First-principles data

Cu₄B₉Se₉ in P1̄; r2SCANh; V/N 20.6 Å³/atom
Ag2SiTe2Se in Cmc21; r2SCAN+rVV10; elastic shear modulus 13 GPa; E-modulus 36 GPa
Hf₆ON₂ in P3̄1m, (213̄1) surface plane; DFT-r2SCAN; γ_surf 2.02 J/m^2
V2GeC in P63/mmc; DFT-r2SCAN; bulk modulus B_0 196 GPa [lab value: bulk modulus 165 GPa (MAX phase)]
ThNb₃O₆ in P6₃22; DFT-r2SCAN; net spin moment 0.00 μB/atom
LiMoN₂ in P6₃/mmc, (0001) surface plane; DFT-r2SCAN; γ_surf 1.11 J/m^2
As₂O₅ (arsenic pentoxide) in Pnma; DFT-HSE06; theoretical E_gap 2.95 eV
Li₂ZrMoO₆ in R3; r2SCAN+U; theoretical E_gap 3.10 eV